{"compound": "HfCo2Ni", "space_group": "P4/mmm", "method": "r2SCAN meta-GGA", "saturation magnetisation μ_0M_s [T]": 0.42, "spin polarization of the density of states at the Fermi level [%]": -89}